First-principles data

Sr₂P₂O₇ (C2/m, monoclinic), substitutional Sn on the P site (Sn_P), 25% Sn-doped | r2SCAN meta-GGA | cell length a: 7.212 angstrom | b: 9.770 angstrom | cell parameter along the c axis: 4.920 angstrom | mean dopant-site bond length (CN = 4): 1.952 angstrom | lattice volume change on a per-atom basis: 5.340 %
B-Nb2O5 (C2/c), Ca substituting for Nb, 1 in 8 | r2SCAN meta-GGA | cell length a: 12.98 angstrom | b: 4.988 angstrom | cell parameter along the c axis: 5.574 angstrom | mean dopant-site bond length (CN = 6): 2.325 angstrom | lattice volume change on a per-atom basis: 1.145 %